Crystal  Case  Theory  Remark  NQCC C_Q for ¹⁷O [MHz]
a-InGaZnO4 (cooling rate 270 K/ps)  O atom (bonded to 4 In; 3.27 Å from the defect) at an O vacancy (charge 0; the missing O was bonded to 2 In and 2 Zn; nearest metals In at 1.4 Å, Zn at 2.0 Å, Zn at 2.0 Å, Zn at 3.3 Å and Ga at 3.3 Å)  HSE06 on r2SCAN geometries  such values missed their lab check; a learned potential made the glass; the structure isn't a minimum in HSE06; includes a lasting rearrangement of the glass  1.59